First-principles data

compound	symmetry	case	theory	lattice constant a [Å]	b-axis length [Å]	unit-cell parameter c [Å]	calculated density [g cm⁻³]	average distance from each atom to its closest neighbor [Å]	distance from platinum to the closest atom in its first coordination shell [Å]
Pt7NiGe3Si5	Pm	-1.2% biaxial strain in the (001) plane	DFT (PBEsol)	5.498	3.559	12.17	12.43	2.408	2.391